First-principles data

With r2SCAN+rVV10, we obtain for the reaction Sn-O + H2O → Sn-OH + H-O of one molecule with one Sn-O bond in amorphous SnO2 (at one 1.97 Å bond picked for a low product, with the attacked Sn bonded to 5 O, and the leaving O to 2 Sn at an angle of 142° to the bond, in the product) (remark: a learned potential made the glass; other bonds change too; the attacked bond doesn't fully break) a distance from the attacked Sn to the leaving O of 2.09 Å, a distance from the attacked Sn to the molecule's O of 2.13 Å, a distance from the molecule's O to the transferred H of 3.52 Å and a distance from the leaving O to the transferred H of 1.02 Å.